Calculated properties

RPBE on r2SCAN geometries predicts that dissolved Mg in PtAl2 (Fm-3m) (rich limits set by the pure elements or spontaneous vacancies, ignoring other compounds) (remark: the same calculation in r2SCAN missed its lab check) has an activation energy for Al-vacancy-mediated diffusion at equilibrium under Pt-rich conditions, referenced to the most stable site of 1.59 eV and a Q (V_Al mechanism, equilibrium, Al-rich, from the most stable site) of 2.91 eV.